Computed values

When CoPt2Pd5 [I4/mmm] (spins alternating (110) planes) is calculated with DFT (r2SCAN) (remark: doubtful: the cells may be in different spin or electronic states, so their differences needn't come from the stated change), the electronic DOS in a window of about ±0.4 eV centered on the Fermi energy is 1.399 states/eV per atom. When Ag2CuInS4 [Fmm2] is calculated with DFT (r2SCAN), the electronic DOS in a window of about ±0.4 eV centered on the Fermi energy is 0.622 states/eV per atom and the energy relative to the I-4 ordering is -0.631 meV per atom. When Fe6C3N2 [R-3m] (at 6 GPa) is calculated with hybrid DFT (HSE06), the electronic DOS in a window of about ±0.4 eV centered on the Fermi energy is 0.251 states/eV per atom. When CoFe8Pd3 [P2/m] is calculated with DFT (PBEsol), the electronic DOS in a window of about ±0.4 eV centered on the Fermi energy is 1.075 states/eV per atom, the spin polarization around the Fermi energy is -44.40 % and the largest atomic spin magnetic moment is 2.721 μB. When monoclinic Cr5Te8 is calculated with DFT (PBEsol), the electronic DOS in a window of about ±0.4 eV centered on the Fermi energy is 0.433 states/eV per atom, the spin polarization around the Fermi energy is 65.13 % and the largest atomic spin magnetic moment is 2.907 μB. We ran r2SCAN+SOC on Mo2WPt6Cu3 [Cmmm] ((001) biaxial strain, ε = +2%) and found that its electronic DOS in a window of about ±0.4 eV centered on the Fermi energy is 0.522 states/eV per atom. When WNb3S4Se2Te2 [P3m1] is calculated with rev-vdW-DF2, the electronic DOS in a window of about ±0.4 eV centered on the Fermi energy is 0.695 states/eV per atom. When Nb2Pt3S4Se6 [P3m1] is calculated with r2SCAN+D3(BJ), the electronic DOS in a window of about ±0.4 eV centered on the Fermi energy is 0.341 states/eV per atom. We ran DFT (r2SCAN) on La2Fe17 [R-3m] (+2% biaxial strain in the (0001) plane) and found that its electronic DOS in a window of about ±0.4 eV centered on the Fermi energy is 0.700 states/eV per atom, its spin polarization around the Fermi energy is -57.25 % and its largest atomic spin magnetic moment is 2.740 μB. We ran rSCAN on InSb [Pmna] (+3% uniaxial strain along [001]) and found that its electronic DOS in a window of about ±0.4 eV centered on the Fermi energy is 0.523 states/eV per atom. We ran BEEF-vdW on KUCuS3 [Cmcm] (+1% uniaxial strain along [001]) and found that its electronic DOS in a window of about ±0.4 eV centered on the Fermi energy is 0.641 states/eV per atom, its spin polarization around the Fermi energy is 99.65 % and its largest atomic spin magnetic moment is 2.061 μB. When Nb4Co3Ni3Cu2 [Pm] ((001) biaxial strain, ε = +1.6%) is calculated with DFT (r2SCAN), the electronic DOS in a window of about ±0.4 eV centered on the Fermi energy is 1.222 states/eV per atom, the strain energy is 8.150 meV per atom and the mean biaxial stress (tension positive) is 6.220 GPa.